{"compound": "Cs3RbTe2", "space_group": "#115", "system": "(001) biaxial strain, ε = +0.75%", "method": "PET-OMat-S (machine-learned potential)", "remark": "without LO-TO splitting", "top zone-centre optical mode [1/cm]": 72}
{"compound": "MnPd2Pb", "space_group": "#225", "system": "(001) biaxial strain, ε = -1.2%", "method": "DFT (PBEsol)", "remark": "without LO-TO splitting", "top zone-centre optical mode [1/cm]": 162}